When B-vanadia is calculated with mBJ, the direction-averaged hole mass m_h (harmonic mean) is 2.109 m0.

As measured, Ir (Fm-3m) at ambient pressure has a = 3.83 Å. As measured, Ir (fcc, Fm-3m) at ambient pressure has a density of 22.65 g/cm³ (0 K). When fcc iridium (at a pressure of 8 GPa) is calculated with r²SCAN, the a is 3.827 Å, the crystallographic density D_x is 22.78 g cm⁻³, the mean nearest-neighbour (NN) spacing is 2.706 Å, the shortest bond length from Ir to its first coordination sphere is 2.706 Å, the longest Ir–X distance (X = first-shell neighbor) is 2.706 Å and the volumetric change is -1.989 %.

When Co2PBr in P-6m2 (-0.5% biaxial strain in the (0001) plane) is calculated with GGA-PBEsol, the mean Fermi speed is 2.117 10⁵ m/s, the energy relative to the unstrained structure is 0.523 meV/atom and the avg. in-plane stress (+ = tension) is -1.304 GPa.

When ScYSi2O7 in C2, #5 ((001) in-plane biaxial strain of +3.6%) is calculated with GGA-PBEsol, the V/N is 12.5 A^3/atom.

We ran LDA on Ru2NbMo in P4/mmm, #123 and found that its theoretical band-gap energy is 0.00 eV.

When ordered Zn0.25Hg0.75Te in P-43m, #215 is calculated with Stillinger-Weber (force field), the V/N is 32.3 A^3/atom.

When ordered InP0.5Sb0.5 in R3m, #160 is calculated with PET-OMAD-S (machine-learned potential), the lowest optical phonon frequency at Γ (imaginary shown as negative) is 39.95 cm^-1.

We ran LDA on ZrW in Cmmm and found that its mean density of states in a window of roughly ±0.2 eV centred on E_F is 1.147 states/eV per atom and its mean Fermi speed is 5.421 10⁵ m/s.

When ZrTa2IrSi4 in Pm is calculated with LDA, the mean density of states in a window of roughly ±0.2 eV centred on E_F is 0.490 states/eV per atom.

When NbPbSr2O6 in Fm-3m, #225 is calculated with SevenNet-l3i5 (machine-learned potential) (remark: without LO-TO splitting), the highest-frequency Γ mode without LO–TO splitting is 717 cm^-1.

We ran GGA-PBEsol on AlInO3 in R3m, #160 ((11-20) in-plane biaxial strain of -2%) (remark: without LO-TO splitting) and found that its highest-frequency Γ mode without LO–TO splitting is 678 cm^-1.

We ran GGA-PBEsol on ordered Hf0.5Zr0.5N in P4/mmm, #123 and found that its heat of formation is -1.97 eV atom⁻¹.

We ran MACE-MPA-0+D3(BJ) (machine-learned potential) on SnPtZr in F-43m, #216 and found that its V/N is 21.3 A^3/atom.

When Cd3MgS3Se in Pm, #6 is calculated with PET-MAD-S 1.6 (machine-learned potential), the heat of formation is -1.01 eV atom⁻¹.

When delta′-niobium mononitride in P63/mmc, #194 ((0001) in-plane biaxial strain of +0.5%) is calculated with GGA-PBE, the mean density of states in a window of roughly ±0.2 eV centred on E_F is 0.205 states/eV per atom, the mean Fermi speed is 4.746 10⁵ m/s, the energy relative to the unstrained structure is 1.191 meV/atom and the avg. in-plane stress (+ = tension) is 3.362 GPa.

In the lab, CO2 (solid, Pa-3) at ambient pressure shows a density of 1.607 g/cm³ (163 K). We ran r²SCAN on CO2 in P6222 (at 12 GPa) and found that its a is 4.175 Å, its c is 4.586 Å, its crystallographic density D_x is 3.168 g cm⁻³, its mean nearest-neighbour (NN) spacing is 1.368 Å, its shortest bond length from C to its first coordination sphere is 1.368 Å and its longest C–X distance (X = first-shell neighbor) is 1.368 Å.

When stannite-type HgCu2GeS4 (ε_[110] = +1.5%, uniaxial) is calculated with GGA-PBEsol, the energy relative to the unstrained structure is 1.079 meV/atom and the uniaxial normal stress (compression negative) is 1.256 GPa.

We ran GW (G0W0 from PBE) on Al2YLaO6 in I-42m, #121 and found that its theoretical lowest direct band-gap energy E_dir is 5.269 eV.

We ran PET-OMAD-S (machine-learned potential) on ordered In0.8Al0.2Sb in Imm2, #44 ([100]–[001] shear strain: +3.38%) and found that its energy relative to the unstrained structure is 3.355 meV/atom and its shear stress component is 0.943 GPa.

When La2Ni4Ge3P in P4mm is calculated with GGA-PBE, the a is 4.140 Å and the c is 9.911 Å.

When tetragonal caesium superoxide ((001) plane strained biaxially by -3.6%, remaining dimensions unchanged) is calculated with GGA-PBEsol, the mean nearest-neighbour (NN) spacing is 1.860 Å, the shortest bond length from Cs to its first coordination sphere is 2.902 Å and the longest Cs–X distance (X = first-shell neighbor) is 3.022 Å.

In the lab, Pt3Mn (Pm-3m) shows a saturation moment per atom of 1.03 μB (Cu3Au type, 77 K). When L12 Pt3Mn in Pm-3m is calculated with LDA, the net spin moment is 1.03 μB/atom.

When Cs2TeSe2 in Cmc21, #36 (ε_[010] = +0.8%, uniaxial) is calculated with r2SCAN0, the theoretical lowest direct band-gap energy E_dir is 2.427 eV.

When Hg4S3Se in C2/m is calculated with r2SCAN+rVV10, the mean density of states in a window of roughly ±0.2 eV centred on E_F is 0.395 states/eV per atom.

We ran GGA-PBEsol on Pd6MoZr in Pmm2, #25 (remark: doubtful: it includes the strain energy of another functional's geometry) and found that its heat of formation is -0.43 eV atom⁻¹.

We ran GGA-PBEsol on NiCo3Mn in R3m, #160 and found that its V/N is 10.3 A^3/atom.

We ran HSE06 on lead zirconate titanate 50/50 in Pmm2, #25 and found that its theoretical band-gap energy is 3.57 eV.

Experiment gives CdTe (F-43m) a bulk modulus of 42.1 GPa. When wurtzite cadmium(II) telluride is calculated with r2SCAN+D3(BJ), the compression modulus is 42 GPa.

When Mg6SiSnGe in Imm2, #44 ((010) plane strained biaxially by +2.4%, remaining dimensions unchanged) is calculated with GGA-PBEsol, the theoretical band-gap energy is 0.00 eV.

When TaVSi4 in P6222 is calculated with LDA, the theoretical band-gap energy is 0.00 eV.

We ran GGA-PBEsol on PtNi3GeSi3 in Pm (+1% biaxial strain in the (001) plane) and found that its longest Pt–X distance (X = first-shell neighbor) is 2.812 Å and its strain component in the direction normal to (001) is -1.081 %.

When GeSb2S4 in R3m, #160 is calculated with LDA, the theoretical band-gap energy is 0.19 eV.